[r²SCAN] Sr2Zn(BO3)2 in C2/m: average volume of strontium atoms by Bader partitioning = 15.7 Å^3, average volume of zinc atoms by Bader partitioning = 8.8 Å^3, average volume of boron atoms by Bader partitioning = 1.6 Å^3, average volume of oxygen atoms by Bader partitioning = 13.7 Å^3
[r2SCAN+U+rVV10] TiI2Cl in Amm2: first-order pressure coefficient of the electronic gap = -42.6 meV/GPa, calculated band-gap deformation potential dE_g/d ln V = 0.46 eV, calculated V(∂E_g^dir/∂V) = 0.47 eV, logarithmic volume derivative of the magnetic moment = 0.17, incompressibility K = 10.7 GPa
[r²SCAN] uranium osmium silicide (U2Os3Si5) in C2/c: NN Os–Si separation = 2.36 Å, NN U–Si separation = 2.95 Å
[HSE06] C17H16N2S in P-1: calculated bandgap = 2.16 eV